Simulation summary

At the MPB, on r2SCAN with the gap of HSE06 level, orthorhombic LaYGa₂O₆ [No. 26] shows a shortest anomalous-dispersion wavelength λ_min of a waveguide of 531 nm. At the HSE06 hybrid DFT level, Sb2TeS2 [R-3m] shows a calculated Eg^dir of 1.26 eV.